DFT results

compound  system  theory  remark  log10 of the defect diffusion coefficient in cm²/s at 100 °C, with the Fermi level at the CBM and trapping at charge 0  log10 of the defect diffusion coefficient in cm²/s at 200 °C, with the Fermi level at the CBM and trapping at charge 0  log10 of the defect diffusion coefficient in cm²/s at 300 °C, with the Fermi level at the CBM and trapping at charge 0  log10 of the defect diffusion coefficient in cm²/s at 400 °C, with the Fermi level at the CBM and trapping at charge 0
an O vacancy in amorphous InGaZnO4 (cooled at 270 K/ps)  168-atom sample no. 5  HSE06 (relaxed in HSE06) + transition-state theory with r2SCAN prefactors  a learned potential made the glass; not checked against measurements; corrected for the glass's own relaxation; a lower path may be missing  -22.4  -18.1  -15.4  -13.5